Calculated properties

With DFT (PBEsol), we obtain for IrPtCuAl [Pmmm] a B0 of 237 GPa.
Calculations on monoclinic Mg3ZnS2Se2 [C2, no. 5] with DFT (r2SCAN) yield an average distance from Mg to its 4 nearest neighbors of 2.509 Å and an average distance from Zn to its 4 nearest neighbors of 2.412 Å.
With PET-MAD-S 1.6 (machine-learned potential), we obtain for trigonal Ga2AlN2As [P3m1, no. 156] (at 2 GPa) a lowest q = 0 optical phonon frequency ν_opt (minus sign if imaginary) of 46.91 cm⁻¹.
Calculations on orthorhombic Ta2NbV3Mn6 [Cmmm, no. 65] (+3% biaxial strain in the (010) plane) with BLYP yield a calculated electronic band gap of 0.00 eV.
With M06-2X, we obtain for rhombohedral RbNbCl6 [R-3, no. 148] (at 8 GPa) a calculated lowest direct bandgap of 6.015 eV.
Calculations on orthorhombic CsRbO2 [C2221, no. 20] with DFT (LDA) (remark: doubtful: it includes the strain energy of another functional's geometry) yield a formation energy of -1.33 eV per atom.
Calculations on trigonal V2TiSiC4 [P3m1, no. 156] with DFT (PBEsol) (remark: without LO-TO splitting) yield a highest Γ-point phonon frequency of 750 cm⁻¹.
With DFT (PBEsol), we obtain for trigonal TaV2SiC4 [P3m1, no. 156] (-1% biaxial strain in the (10-10) plane) a density of states within about 0.2 eV of the Fermi energy of 0.604 states/eV per atom, a strain energy per atom of 2.639 meV/atom and a direction-averaged in-plane stress σip (positive for tension) of -3.689 GPa.
Calculations on orthorhombic HfTi2C2 [Immm, no. 71] with PBEsol+DMFT yield a calculated electronic band gap of 0.00 eV.
With GFN1-xTB (tight binding), we obtain for trigonal WMo2S5Te [P3m1, no. 156] (+1% biaxial strain in the (0001) plane) (remark: doubtful: it relaxed to a cell whose proportions differ from the given one's by over 8%) a volume of 17.6 Å³/atom.
With SCAN, we obtain for monoclinic Cu2Ga2SeSTe2 [C2, no. 5] a calculated electronic band gap of 0.51 eV.
With PET-OMat-S (machine-learned potential), we obtain for monoclinic BaAsH [P21/m, no. 11] a B0 of 28 GPa.